When cobalt incorporated on the niobium sublattice (4-fold site) in γ-Nb₄N₃ (x_Co = 5%) is calculated with r²SCAN+rVV10, the density of electronic states g(E) within roughly 0.4 eV on either side of the Fermi level is 0.385 states/eV per atom, the spin polarization near the Fermi level is -3.89 %, the M_tot per cell is 1.666 μB and the maximum local spin moment is 1.702 μB.
When fluorine incorporated on the nitrogen sublattice (site 3 of 3) in Ti₅NbC₃N₃ [P3m1] (on 1 of 12 sublattice sites) is calculated with r²SCAN+D3(BJ)-ATM, the density of electronic states g(E) within roughly 0.4 eV on either side of the Fermi level is 0.330 states/eV per atom.
When aluminum incorporated on the silicon sublattice in Zr₅Sn₃Si [P6₃/mcm] (on 1 of 4 sublattice sites) is calculated with LDA, the density of electronic states g(E) within roughly 0.4 eV on either side of the Fermi level is 0.624 states/eV per atom.
When tin incorporated on the gallium sublattice (site 2 of 2) in PuGa₃ [R3̄m] (on 1 of 24 sublattice sites) is calculated with PBEsol, the density of electronic states g(E) within roughly 0.4 eV on either side of the Fermi level is 1.257 states/eV per atom, the M_tot per cell is 0.055 μB and the maximum local spin moment is 4.889 μB.
We ran HISS on a neutral scandium-on-rhodium antisite in ScRhNi₄ [F4̄3m] (24-atom simulation cell) (remark: doubtful: the cells may be in different spin or electronic states, so their differences needn't come from the stated change) and found that its density of electronic states g(E) within roughly 0.4 eV on either side of the Fermi level is 0.413 states/eV per atom, its spin polarization near the Fermi level is -46.44 %, its M_tot per cell is 9.07 μB and its maximum local spin moment is 0.911 μB.
When Cl substituting for Se (site 4 of 4) in HfZr2TaSe8 [C2/m] (1 in 16) is calculated with mBEEF, the density of electronic states g(E) within roughly 0.4 eV on either side of the Fermi level is 0.379 states/eV per atom.
When nickel incorporated on the copper sublattice in YCu₆O₈Cl [Fm3̄m] (on 1 of 12 sublattice sites) is calculated with PBEsol, the density of electronic states g(E) within roughly 0.4 eV on either side of the Fermi level is 0.511 states/eV per atom.
We ran r²SCAN+SOC on the neutral scandium vacancy in ScHfGa₆ [P4/mmm] (32-atom simulation cell) and found that its density of electronic states g(E) within roughly 0.4 eV on either side of the Fermi level is 0.330 states/eV per atom.
When a neutral aluminum self-interstitial in ordered In₀.₅Al₀.₅P₀.₅Sb₀.₅ [P3m1] (36-atom simulation cell) is calculated with r²SCAN+SOC, the density of electronic states g(E) within roughly 0.4 eV on either side of the Fermi level is 0.209 states/eV per atom.
When the neutral sulfur vacancy (next to 1 Ta and 2 Zr) in TaZrS₄ [P2/m] (24-atom simulation cell) is calculated with r²SCAN+D3(BJ), the density of electronic states g(E) within roughly 0.4 eV on either side of the Fermi level is 0.415 states/eV per atom.
We ran AM05 on Mg4FeCu15In4 [R3m] and found that its density of electronic states g(E) within roughly 0.4 eV on either side of the Fermi level is 0.478 states/eV per atom, its spin polarization near the Fermi level is -13.98 % and its maximum local spin moment is 2.526 μB.
We ran EV93 on MgSc₄Ir₂Cu [R3̄m] and found that its density of electronic states g(E) within roughly 0.4 eV on either side of the Fermi level is 0.662 states/eV per atom.
We ran r²SCAN+rVV10 on silver incorporated on the zinc sublattice in CaZnIn [P31m] (on 1 of 9 sublattice sites) and found that its density of electronic states g(E) within roughly 0.4 eV on either side of the Fermi level is 0.551 states/eV per atom.
We ran OFR2 on a neutral Te-on-Ag antisite (site 2 of 5) in Ag7Te3Se [Cm] (33-atom cell) and found that its density of electronic states g(E) within roughly 0.4 eV on either side of the Fermi level is 0.361 states/eV per atom.
When SnGe₃CSi₇ [Cm] is calculated with GFN1-xTB (tight binding), the density of electronic states g(E) within roughly 0.4 eV on either side of the Fermi level is 0.153 states/eV per atom.
When the neutral lanthanum vacancy (10-fold site) in La₈Ge₅Bi [I4̄] (28-atom simulation cell) is calculated with HSE06 (remark: doubtful: the average over energy may be far from the value at the Fermi level itself, and can even change the other way), the density of electronic states g(E) within roughly 0.4 eV on either side of the Fermi level is 0.361 states/eV per atom.
We ran HISS on silver incorporated on the indium sublattice in Ca₅In [P4/mmm] (on 1 of 4 sublattice sites) and found that its density of electronic states g(E) within roughly 0.4 eV on either side of the Fermi level is 0.710 states/eV per atom.
When Cu4Ge2S2TeSe3 [P1] is calculated with r²SCAN, the density of electronic states g(E) within roughly 0.4 eV on either side of the Fermi level is 0.257 states/eV per atom and the enthalpy of mixing ΔH_mix from the Imm2 end members Cu₂GeSSe₂ and Cu₂GeSTe₂ is 8.965 meV per atom.
We ran MS1 on the neutral cobalt vacancy in Co₂AuSe₄ [I4₁/amd] (28-atom simulation cell) and found that its density of electronic states g(E) within roughly 0.4 eV on either side of the Fermi level is 0.443 states/eV per atom.
We ran vdW-DF-cx on Se substituting for Te in 1T-TiTe2 [P-3m1] (1 in 18) and found that its density of electronic states g(E) within roughly 0.4 eV on either side of the Fermi level is 0.521 states/eV per atom.
We ran PBEsol on a neutral Pt-on-Ag antisite in Pt3Ag [C2/m] (36-atom cell) (remark: doubtful: it relaxed to a cell whose proportions differ from the given one's by over 8%) and found that its density of electronic states g(E) within roughly 0.4 eV on either side of the Fermi level is 1.121 states/eV per atom.
When ordered W₀.₅Mo₀.₅Ge₀.₅Si₁.₅ [P4/mmm] is calculated with r²SCAN, the density of electronic states g(E) within roughly 0.4 eV on either side of the Fermi level is 0.121 states/eV per atom.
We ran r²SCAN+SOC on ordered YTe₀.₅S₀.₅ [R3m] (remark: doubtful: the average over energy may be far from the value at the Fermi level itself, and can even change the other way) and found that its density of electronic states g(E) within roughly 0.4 eV on either side of the Fermi level is 0.291 states/eV per atom.
When a neutral phosphorus-on-indium antisite (next to 1 P and 4 Sb) in ordered InP₀.₅Sb₀.₅ [P1̄] (36-atom simulation cell) is calculated with r²SCAN, the density of electronic states g(E) within roughly 0.4 eV on either side of the Fermi level is 0.265 states/eV per atom.